First-principles data

formula  space group  case  method  result
AgCuCdSiS4  Pc  -  r2SCAN meta-GGA  formation enthalpy -0.61 eV per atom
copper germanide  #221  -  r2SCAN meta-GGA  B0 144 GPa
PuPd2Si2  I4/mmm  (101) surface  r2SCAN meta-GGA  surface energy per unit area 1.57 J/m²
chromium(III) arsenate  #62  -  r²SCAN+U  B0 109 GPa
scandium dioxide  #12  -  HSE06 hybrid DFT  computed band-gap energy 5.35 eV
silver cadmium indium selenide (AgCd2InSe4)  #121  neutral V_Se  r²SCAN+rVV10  vacancy-induced change in total magnetic moment 0.00 μ_B
(001) Ag2 S1 Te2 surface  #12  -  r²SCAN+rVV10  work function φ 5.07 eV
aluminum orthoborate  #9  -  r2SCAN meta-GGA  computed band-gap energy 5.55 eV